First-principles data

| Compound | Space group | Method | Volume [Å³ per atom] |
|---|---|---|---|
| La2Pt7 | R-3m | r2SCAN | 19.1 |
| K3Na3CdCl8 | R-3m | r2SCAN+rVV10 | 26.8 |
| Am2ClF6 | C2/m | r2SCAN | 15.2 |
| LaPd6Ga4 | P-6m2 | r2SCAN | 16.7 |